Computed values

CuPt6Zr (space group #123), neutral Pt_{Zr} defect, 32-atom supercell, referenced to the pure elements by r²SCAN → ΔE_f 4.8 eV